Simulation summary

With GW (G0W0 from PBE), we obtain for rhombohedral InBN2 (R3m, rhombohedral) a calculated electronic band gap of 1.63 eV.